HfCs$_2$S$_3$ in Cmcm, No. 63; r2SCAN+rVV10; rms displacement at 298 K (S, a): 0.172 Å; rms displacement at 298 K (S, b): 0.152 Å; rms displacement at 298 K (S, c): 0.135 Å
Sr3WO6 in R-3, at 300 K; r2SCAN meta-GGA; lattice thermal conductivity (a): 5.6 W/(m K); lattice thermal conductivity (b): 5.6 W/(m K); lattice thermal conductivity (c): 4.8 W/(m K)
PtZnCuO$_4$ in Imma, No. 74, at a temperature of 300 K; r2SCAN meta-GGA; median free path (heat carriers): 170 nm; median speed (heat carriers): 2.7 km/s; median lifetime (heat carriers): 53 ps
Ca$_2$As in I4/mmm, No. 139; r2SCAN+SOC (remark: The undoped crystal's own electrons and holes change the coefficient by 10 μV/K or more up to 10²¹ per cm³ at 300 K, up to 10²¹ at 600 K and up to 10²¹ at 900 K, and the second set's often at heavier doping and lower temperature too. Those values, of which some even have their sign reversed, hang on the overlap, and on giving electrons and holes the same relaxation time. r2SCAN can close a real gap. HSE06 gives these bands a gap of 0.39 eV); undoped carriers of each sign (300 K): 1.6e+20 per cm³; undoped carriers of each sign (600 K): 2.7e+20 per cm³; undoped carriers of each sign (900 K): 3.8e+20 per cm³
Cd$_4$MgSe$_5$ in R3m, No. 160; r2SCAN+rVV10; volume: 27.9 Å³ per atom
AlSr$_3$As$_3$ in Cmce, No. 64, p-type carriers; HSE06+SOC; Seebeck coefficient at 300 K (doping 1e+18 per cm³): 516 μV/K; Seebeck coefficient at 300 K (doping 1e+19 per cm³): 323 μV/K; Seebeck coefficient at 300 K (doping 1e+20 per cm³): 155 μV/K; Seebeck coefficient at 300 K (doping 1e+21 per cm³): 50 μV/K
Mg$_3$La in Fm-3m, No. 225; r2SCAN meta-GGA; mean phonon frequency (La): 91 cm-1; mean phonon frequency (Mg): 183 cm-1
indium monotelluride in P-6m2, No. 187; r2SCAN+rVV10 and r2SCAN; largest longitudinal e: 0.01 C/m²; largest longitudinal d: 0.2 pC/N; largest shear d: 0.5 pC/N; size of hydrostatic d: 0.0 pC/N; largest longitudinal g: 2.4 mV m/N; largest thickness coupling k2: 0.0 %
Cu$_2$YLa$_3$O$_8$ in P4mm, No. 99; r2SCAN meta-GGA (remark: In frozen waves, with the same functional and other k-points, the mode nearest to the one at 565 cm⁻¹ lies at 534, so that frequency is doubtful); percent change of axes for 1 percent of volume (a): 0.28; percent change of axes for 1 percent of volume (c): 0.44
Pd$_3$K$_2$Se$_4$ in Fddd, No. 70; r2SCAN+rVV10; rms displacement along one axis at 0 K (K): 0.071 Å; rms displacement along one axis at 0 K (Pd): 0.042 Å; rms displacement along one axis at 0 K (Se): 0.046 Å
InFe$_2$BiO$_6$ in R3, No. 146, at a temperature of 600 K; r2SCAN+U; cubic forces at classical thermal displacements percent of harmonic: 23; four phonon percent of heat carrying phonons scattering: 13; tunnelling percent of conductivity: 29
lithium indium molybdate in C2/c, No. 15; r2SCAN meta-GGA; electronic permittivity: 4.61; ionic permittivity: 11.4; refractive index: 2.15; birefringence: 0.122; reflectance below the gap: 0.133; electronic polarisability: 17.9 Å³ per formula unit
nickel hexacyanoplatinate in Fm-3m, No. 225; r2SCAN and HSE06; electronic permittivity: 2.41; ionic permittivity: 0.25; refractive index: 1.55; birefringence: 0.000; reflectance below the gap: 0.047; electronic polarisability: 21.5 Å³ per formula unit
ZrP$_2$O$_6$F$_2$ in P-3m1, No. 164, p-type carriers; r2SCAN+SOC; highest power factor over relaxation time (300 K): 9.4 ×10¹⁰ W/(m K² s); highest power factor over relaxation time (600 K): 17 ×10¹⁰ W/(m K² s); highest power factor over relaxation time (900 K): 21 ×10¹⁰ W/(m K² s)
ZnCu$_2$GeTe$_3$S in Cm, No. 8; r2SCAN+SOC (remark: The undoped crystal's own electrons and holes change the coefficient by 10 μV/K or more up to 10¹⁹ per cm³ at 300 K, up to 10²⁰ at 600 K and up to 10²⁰ at 900 K, and the second set's often at heavier doping and lower temperature too. Those values, of which some even have their sign reversed, hang on the overlap, and on giving electrons and holes the same relaxation time. r2SCAN can close a real gap. HSE06 gives these bands a gap of 0.41 eV); undoped Seebeck coefficient (300 K): 1 μV/K; undoped Seebeck coefficient (600 K): -10 μV/K; undoped Seebeck coefficient (900 K): -10 μV/K
BaSiTeO$_6$ in P312, No. 149; r2SCAN meta-GGA (remark: signs depend on the cell's orientation); Pockels coefficient (r22): 1.45 pm/V; Pockels coefficient (r41): 0.20 pm/V